Simulation summary

| Crystal | Space group | Case | Functional | Remark | Result | measured |
|---|---|---|---|---|---|---|
| CdSe | P63/mmc | (11-20) surface, 10.2 Å film | DFT (PBE) | - | ionisation energy 5.57 eV | CdSe (wurtzite, P63mc): ionisation energy = 6.5 eV |
| B2 NiAl | - | (110) face, 6.1 Å film | SevenNet-l3i5 (machine-learned potential) | - | surface energy σ 1.52 J/m^2 | - |
| TiIn | #187 | (11-20) face, 4.6 Å film | DFT (PBE) | - | mean density of states in a window of roughly ±0.2 eV centred on EF 0.848 states/eV per atom; degree of spin polarisation around EF 19.55 %; largest atomic spin magnetic moment 0.699 μB | - |
| KO₃Cl | - | (010)-oriented slab, about 11 Å thick | DFT (PBEsol) | - | electron affinity 1.64 eV | - |
| Na2CdPb | F-43m | - | DFT (PBE) | - | mean density of states in a window of roughly ±0.4 eV centred on EF 0.200 states/eV per atom | - |
| Au2Mg | I4/mmm | Zn substituting for Mg, 11.1% Zn | r2SCAN meta-GGA | - | mean density of states in a window of roughly ±0.4 eV centred on EF 0.285 states/eV per atom | - |
| MgCdZnO₃ | #44 | Cu_Cd center, 1 in 5 | DFT (PBE) | - | total magnetization of the cell 1 μB; largest atomic spin magnetic moment 0.565 μB | - |
| In₄Sb₂AsP | #111 | - | DFT (PBE) | - | theoretical density 5.228 g cm⁻³; avg. NN distance rNN 2.699 Å; lattice constant a 6.348 Å; length of lattice vector c 6.375 Å; mean separation ⟨d⟩ between phosphorus and its 4 closest neighbors 2.643 Å; mean separation ⟨d⟩ between antimony and its 4 closest neighbors 2.832 Å | - |
| MnFeAlGaF₁₀ | #8 | - | DFT (PBE) | - | modulus of rigidity (Hill average) 37.02 GPa; VRH Young's modulus 97.83 GPa; frequency of the highest optical mode at Γ in the computed cell 654.0 1/cm; largest atomic spin magnetic moment 4.081 μB; alloy formation enthalpy from the C2/m parent compounds MnFeGa₂F₁₀ and MnFeAl₂F₁₀ 3.674 meV/atom | - |
| YAlO₃ | #167 | Zn_Al center, 1 in 8 | DFT-LDA | - | total magnetization of the cell 0.987 μB; largest atomic spin magnetic moment 0.093 μB | - |
| ZrTaIr₂Si₂ | #31 | Va_Zr× center, 24-atom cell | DFT (PBE) | - | mean density of states in a window of roughly ±0.4 eV centred on EF 0.564 states/eV per atom | - |
| HgZnSnSe₂S₂ | #5 | - | GLLB-SC | - | theoretical band gap 1.85 eV | - |
| Zr2Nb3CN4 | Cm | neutral N vacancy (site 3 of 4), 30-atom cell, from the pure elements | SevenNet-0 (machine-learned potential) | - | formation enthalpy 2.36 eV | - |
| PbMgSeTe | #160 | (11-20) face, 6.4 Å film | HSE06 hybrid DFT | - | theoretical band gap 1.30 eV | - |
| IrCuAl₄ | #97 | Ni_Cu center, 1 in 4 | BLYP | - | mean density of states in a window of roughly ±0.4 eV centred on EF 0.425 states/eV per atom | - |
| rocksalt BaSe | #225 | - | PBE+D3 | doubtful: it includes the strain energy of another functional's geometry | E_form -2.06 eV atom⁻¹ | formation enthalpy = -89 kcal/mol, or -1.93 eV/atom (298.15 K) |